Simulation summary

| crystal | space group | system | theory | frequency of the lowest Γ-point optical mode (negative values denote imaginary frequencies) [cm^-1] |
|---|---|---|---|---|
| trigonal Al₂NP | P3m1 | (101̄0)-plane biaxial strain: +1.2% | PET-MAD-S 1.6 (machine-learned potential) | 171.0 |